DFT results

| crystal | case | method | remark | In 1s binding energy shift without final-state effects, relative to the In average in the defect-free film [eV] | ΔE<sub>B</sub>(In 1s, initial state) with respect to the same site in the defect-free cell [eV] |
|---|---|---|---|---|---|
| amorphous InGaZnO4 | In atom (bonded to 5 O; to 4 O without the defect; 3.04 Å from the defect) at an O vacancy (charge +2; the missing O was bonded to 2 In and 1 Ga; nearest metals In at 2.3 Å, Ga at 2.9 Å, In at 3.0 Å, Ga at 3.7 Å and Ga at 3.8 Å) | r2SCAN | not checked against measurements; a learned potential made the glass; without the cell's charged background, about 0.2 eV higher per unit of positive charge; with the core hole its sign may differ | -0.03 | 0.12 |